| formula | space group | system | method | result |
|---|---|---|---|---|
| Mo15Ru | Pm-3m, #221 | - | PBEsol+DMFT | largest lasting magnetic moment of any d shell in the paramagnetic regime 0.173 μB; instantaneous d-shell moment (maximum over sites) 1.759 μB; quasiparticle mass enhancement 1.128 |
| Mn3B4 | Immm | -1.6% biaxial strain in the (100) plane | PBEsol+DMFT | largest lasting magnetic moment of any d shell in the paramagnetic regime 1.135 μB; instantaneous d-shell moment (maximum over sites) 2.155 μB; quasiparticle mass enhancement 2.849 |
| CaCoS2O8 | C2/m, #12 | - | PBEsol+DMFT | largest lasting magnetic moment of any d shell in the paramagnetic regime 2.886 μB; instantaneous d-shell moment (maximum over sites) 2.906 μB |
| NiV2O6 | Cmmm, #65 | - | PBEsol+DMFT | largest lasting magnetic moment of any d shell in the paramagnetic regime 1.695 μB; instantaneous d-shell moment (maximum over sites) 1.792 μB |
| TiCuAgF8 | P3m1 | - | PBEsol+DMFT | largest lasting magnetic moment of any d shell in the paramagnetic regime 0.983 μB; instantaneous d-shell moment (maximum over sites) 0.994 μB; quasiparticle mass enhancement 1.000 |
| Sc2Ni2Zn | Immm, #71 | under 6 GPa pressure | PBEsol+DMFT | largest lasting magnetic moment of any d shell in the paramagnetic regime 0.000 μB; instantaneous d-shell moment (maximum over sites) 0.984 μB; quasiparticle mass enhancement 1.072 |
| PtCuF4 | Immm | - | PBEsol+DMFT | largest lasting magnetic moment of any d shell in the paramagnetic regime 0.960 μB; instantaneous d-shell moment (maximum over sites) 0.994 μB |
| CaMoO3 | I4/mcm, #140 | using the SrMoO3 cell parameters | PBEsol+DMFT | largest lasting magnetic moment of any d shell in the paramagnetic regime 0.729 μB; instantaneous d-shell moment (maximum over sites) 1.829 μB; quasiparticle mass enhancement 1.763 |
| Sr3MgFe2O9 | P-3m1, #164 | (0001) in-plane biaxial strain of -4.5% | PBEsol+DMFT | largest lasting magnetic moment of any d shell in the paramagnetic regime 2.806 μB; instantaneous d-shell moment (maximum over sites) 3.078 μB |
| CoPt | Pnma, #62 | - | PBEsol+DMFT | largest lasting magnetic moment of any d shell in the paramagnetic regime 1.290 μB; instantaneous d-shell moment (maximum over sites) 1.809 μB; quasiparticle mass enhancement 2.649 |
| FePd2Ni | P2/m, #10 | - | PBEsol+DMFT | largest lasting magnetic moment of any d shell in the paramagnetic regime 2.833 μB; instantaneous d-shell moment (maximum over sites) 2.963 μB |
| A15 V3Al | - | (001) in-plane biaxial strain of +0.5% | PBEsol+DMFT | largest lasting magnetic moment of any d shell in the paramagnetic regime 0.436 μB; instantaneous d-shell moment (maximum over sites) 1.938 μB; quasiparticle mass enhancement 1.400 |